First-principles data

## orthorhombic Au3In5Sb [Imm2, no. 44]
hybrid DFT (HSE06) results
computed bandgap energy: 0.0 eV

## TiTaWRu [P4mm]
DFT (LDA) results
DOS within ~0.2 eV of EF: 0.633 states/eV per atom
Fermi-surface average of vF: 4.444 10⁵ m/s

## tetragonal ZrPd3(1 0 0) surface [I4/mmm, no. 139], 4.0 Å film
hybrid DFT (HSE06) results
DOS within ~0.2 eV of EF: 0.308 states/eV per atom

## Hf4Ru3Ir [I4/mmm], (100) surface, 6.8 Å film
HISS results
computed bandgap energy: 0.0 eV

## orthorhombic Ga3AlPSb3 [Pmm2, no. 25], neutral Sb_Al, 32-atom cell, from the pure elements
DFT (PBEsol) results
E_f: 1.5 eV

## rhombohedral CaCu3 [R-3m, no. 166]
DFT (PBEsol) results
V/N: 18 Å³/atom

## monoclinic Ti2SiGe3 [C2, no. 5]
vdW-DF2 results
DOS within ~0.4 eV of EF: 0.385 states/eV per atom

## SbAsO3, neutral As_Sb in a sheet, 30-atom cell, from the pure elements
hybrid DFT (HSE06) results
E_f: 0.2 eV

## full-Heusler MnCo2Sn, Ga_Co, 6.25% Ga
DFT (r2SCAN) results
DOS within ~0.4 eV of EF: 0.382 states/eV per atom
spin polarization ratio near the Fermi energy: 13.97 %
cell spin magnetic moment: 44.21 Bohr magnetons
maximum site-projected spin moment: 3.560 Bohr magnetons

## hexagonal HfZrAsP(11-20) surface [P-6m2, no. 187], 7.4 Å film
PET-OMat-S (machine-learned potential) results
surface energy σ: 1.6 J/m2

## monoclinic Pd2Cu5 [C2/m, no. 12]
DFT (r2SCAN) results
density ρ: 10.02 g cm⁻³
mean nearest-neighbour distance: 2.582 angstrom
cell parameter a: 8.253 angstrom
unit-cell edge length b: 3.665 angstrom
c: 5.875 angstrom
conventional-cell β: 98.27 °

## AuCu2SbS4 [I-42m], Mg substituting for Au, 1 in 4
PET-OMat-S (machine-learned potential) results
ΔE_sub: -2.6 eV

## tetragonal CaRh2GaSi(1 0 0) surface [P4/nmm, no. 129], 8.2 Å film
DFT (PBEsol) results
DOS within ~0.2 eV of EF: 0.420 states/eV per atom

## hexagonal VNiGa [P63/mmc, no. 194], neutral Va_Ga, 36-atom cell, from the pure elements
hybrid DFT (HSE06) results
remark: doubtful: it includes the strain energy of another functional's geometry
E_f: 1.5 eV

## tetragonal NbW3Mo2 [P4/mmm, no. 123], neutral Vac_Mo, 24-atom cell, from the pure elements
DFT (r2SCAN) results
E_f: 3.8 eV

## wurtzite-stannite Cu2HgSiSe4, Sb_Hg, 1 in 4
vdW-DF3-opt2 results
remark: doubtful: it includes the strain energy of another functional's geometry
ΔE_sub: 1.2 eV